| Compound | Symmetry | Functional | Remark | Calculated bandgap energy [eV] |
|---|---|---|---|---|
| C₈H₁₄Br₂N₂O₂ | P2₁/c, No. 14 | HSE06 | - | 5.57 |
| sodium silver calcium chloride Na₂Ag₂CaCl₆ | C2/m, No. 12 | HSE06 | - | 4.59 |
| Na₂Ni(SeO₃)₂ | P-3, No. 147 | HSE06 | - | 5.10 |
| ZnNiTiO4 | P4122 | HSE06 | - | 3.87 |
| rubidium lanthanum cerium selenide Rb₄LaCe₃Se₈ | R-3m, No. 166 | HSE06 | - | 3.00 |
| ordered LiBa₀.₅Ca₀.₅P | P-3m1, No. 164 | HSE06 | - | 1.37 |
| ordered Cs₀.₅K₀.₅CdSb | P-3m1, No. 164 | HSE06 | - | 0.80 |
| ordered In₀.₅Al₀.₅Se | I4/mcm, No. 140 | HSE06 | - | 0.00 |
| K₃Tb₂SbTe₆ | C2/m, No. 12 | HSE06 | 4f levels left out | 2.43 |
| strontium gallium aluminum oxide SrGa₃Al₉O₁₉ | P6₃/mmc, No. 194 | HSE06 | - | 5.32 |
| Y-Ti-Fe compound YTiFe₄ | F-43m, No. 216 | r2SCAN | - | 0.00 |
| Ba3Ni(CN)3 | P63/m | HSE06 | - | 0.00 |
| Rb2LiPbF6 | R-3m | HSE06 | - | 2.68 |
| C₁₆H₁₅FN₂Pd | C2/c, No. 15 | HSE06 | - | 3.81 |
| SrHgZnF6 | P-31c | r2SCAN | - | 3.41 |
| tin vanadium bromide SnVBr₄ | P2/m, No. 10 | HSE06 | - | 2.69 |